First-principles data

dolomite-type MgSn(BO3)2, Sn-site Sb (Sb_Sn) | r2SCAN with HSE06 band edges | emission width at 300 K (hole capture at charge -1) 0.79 eV
D019 Mn3Ge, (0001) slab, Mn3Ge termination above Mn3Ge | r²SCAN | outer atoms move out from slab middle (Mn) 0.04 Å | outer atoms move out from slab middle (Ge) 0.16 Å
Nb2PS10 in P21212, #18, S monovacancy (V_S), Wyck. 4c, x/a = 0.17, y/b = 0.11, z/c = 0.6 | r2SCAN+rVV10 with HSE06 band edges (remark: From another starting structure this defect rearranged the whole cell, so a lower form exists, its energies are upper limits, and its levels may be wrong) | unpaired electrons (charge 0) 0.00 | unpaired electrons (charge -1) 1
cubic Sc2O3 in Ia-3, interstitial Sc | r2SCAN with HSE06 band edges | transition level above valence band (0/-1) 5.21 eV | transition level below conduction band (0/-1) 0.48 eV